Q: What does DFT (PBEsol) give for CdMg3Se2STe (Cm)?
A: The volume is 27.3 Å³/atom.

Q: What does HSE06 hybrid DFT give for In3Al2P4Sb (Imm2)?
A: The formation energy is -0.39 eV/atom.

Q: What does DFT (PBEsol) give for AgCuBi2S2Te2 (C2)?
A: The lowest optical phonon at the zone centre (negative if imaginary) is 13.12 cm⁻¹.

Task: estimate the r2SCAN+rVV10 result for orthorhombic tridymite (SiO2) (C2221) (biaxially strained by +0.5% in the (001) plane).
Answer: energy relative to the unstrained cell 0.155 meV/atom and mean in-plane stress, positive in tension 0.346 GPa

Task: estimate the DFT (PBEsol) result for D019 Fe3Sn (shear strain of +5.4% between the [11-20] and [0001] directions) (remark: without LO-TO splitting).
Answer: highest zone-center phonon frequency 274 cm-1

Task: estimate the r2SCAN+D3(BJ)-ATM+SOC result for Al1 Cl6 Lu1 (C2).
Answer: formation energy -2.21 eV/atom

Task: estimate the DFT (PBEsol) result for Cd3HgZn2Te6 (P3m1) (at 1.5 GPa).
Answer: lowest optical phonon at the zone centre (negative if imaginary) 15.79 cm⁻¹

Q: What does DFT (PBEsol) give for Ag1 Cu1 Sc2 (P4/mmm) (remark: doubtful: the cell and its end members may not have kept one structure)?
A: The energy of mixing from ScAg and ScCu in the Pm-3m structure is 24.94 meV/atom.

Task: estimate the PET-OMat-S (machine-learned potential) result for Al3 Fe2 Mn1 (P4/mmm).
Answer: formation energy -0.32 eV/atom

In experiments on unstrained La3TaO7 (orthorhombic weberite, Cmcm), the band gap is 4.6 eV.
Q: What does r2SCAN0+SOC give for weberite-type La3TaO7 (-1% uniaxial strain parallel to [010])?
A: The computed band gap is 6.01 eV.

Q: What does HSE06 hybrid DFT give for Rb2NaCaF6 (Fm-3m) (at 6 GPa)?
A: The lowest optical phonon at the zone centre (negative if imaginary) is -47.19 cm⁻¹.

Task: estimate the HSE06 hybrid DFT result for Cu2CdGeSSe3 (Cm) (at 1 GPa).
Answer: volume 22.2 Å³/atom